Computed values

With HSE12s, we obtain for Sr2IrCdIn (Cm) a calculated energy band gap of 0.0 eV. Calculations on the (110) surface of HfTi4N5 (I4/mmm, No. 139) (4.3 Å slab) with HSE06 hybrid DFT yield a calculated energy band gap of 0.0 eV. With PET-OMat-S+D3(BJ) (machine-learned potential), we obtain for SrCaGe (F-43m, No. 216) a formation energy of -0.6 eV per atom. With AM05, we obtain for the (10-10) surface of MgLaAu2Zn2 (P-3m1, No. 164) (15.5 Å slab) (remark: doubtful: it includes the strain energy of another functional's geometry) a surface energy γ of 1.5 J/m^2. Calculations on the (110) surface of BaIr8P4 (I4/m) (14.6 Å film) with PET-OMat-S (machine-learned potential) yield a surface energy γ of 1.7 J/m^2. Calculations on ScInAl2N4 (R-3m, No. 166) with HISS yield a calculated largest spacing between adjacent energy levels near the Fermi level of 3.183 eV and a calculated gap between the highest occupied and lowest unoccupied levels of 3.183 eV. With r²SCAN-L, we obtain for the (010) surface of Sc6Se5S (C2/m, No. 12) (11.4 Å slab) (remark: doubtful: it includes the strain energy of another functional's geometry) a surface energy γ of 0.8 J/m^2. Calculations on a Zn-on-Ga substitution (Zn_Ga) (site 2 of 3) in In3Ga3S2Te4 (Cm, No. 8) (1 out of 9) with HSE06+D3(BJ) yield a calculated largest spacing between adjacent energy levels near the Fermi level of 1.292 eV and a calculated gap between the highest occupied and lowest unoccupied levels of 0.000 eV. With AM05, we obtain for Sn substituting for B (6-fold site) in α-B (R-3m) (1 in 48) (remark: doubtful: it includes the strain energy of another functional's geometry) a substitutional energy of 7.4 eV. Calculations on the (110) surface of VIrCuGa (F-43m, No. 216) (6.3 Å slab) with HSE06 hybrid DFT yield a DOS within ~0.2 eV of E_F of 0.538 states/eV per atom. Calculations on a neutral Nb interstitial in Ba2TiNbO6 (P4/mmm) (30-atom cell, from the pure elements) with GGA-PBEsol (remark: doubtful: two programs disagree under PBEsol) yield an E_form of 6.9 eV. Calculations on Si substituting for Al in TiCu2Al (Fm-3m) (1 in 8) with r²SCAN+SOC yield a DOS within ~0.4 eV of E_F of 0.434 states/eV per atom. With optB86b-vdW, we obtain for Ge substituting for As in ScAsTe (P4/nmm) (1 in 8) (remark: doubtful: it includes the strain energy of another functional's geometry) a substitutional energy of 0.3 eV. Calculations on the (100) surface of Pt2NiZn (I4/mmm, No. 139) (3.9 Å slab) with MACE-MPA-0 (machine-learned potential) yield a surface energy γ of 1.7 J/m^2. With PBEsol+D3(BJ), we obtain for an ultrathin sheet of Ga2TeSe (C2/m, No. 12) (thickness 1 layer) a CBM depth below vacuum of 3.8 eV. Calculations on a neutral As vacancy (V_As) (site 1 of 4) in In5Al3As4Sb4 (R3m, No. 160) (relative to the pure elements, supercell of 48 atoms) with GGA-PBEsol (remark: doubtful) yield an E_form of 3.0 eV.